formula  system  theory  remark  charge state with minimum formation energy at the Al0.25Ga0.75N VBM [e]  q (EF at Al0.25Ga0.75N CBM) [e]
interstitial H near the interface of SiO2 on the polar faces of Al0.25Ga0.75N  4.8 Å into the Al0.25Ga0.75N from interface 2, the N face, (000-1), of Al0.25Ga0.75N against SiO2, bonded to 1 N at charge +1, bonded to 2 Al + 1 Ga at charge -1  TASK  one site in one model; shallow levels aren't counted  1  -1
Ga dangling bond (backed by three N) with Si in place of the Ga near the interface of Al2O3 on Al0.25Ga0.75N(0001)  0.8 Å deep in Al0.25Ga0.75N, interface 1, Ga-face (0001) Al0.25Ga0.75N/Al2O3  r2SCAN  one site in one model; shallow levels aren't counted; the defect moves or rebonds away from this site; its depth differs with its charge  2  0.00
a Si dangling bond (backed by three N) near the interface of Si3N4 on the polar faces of Al0.25Ga0.75N  5.1 Å into the amorphous Si3N4 from interface 2, the N face, (000-1), of Al0.25Ga0.75N against Si3N4  HISS  one site in one model; shallow levels aren't counted  1  -1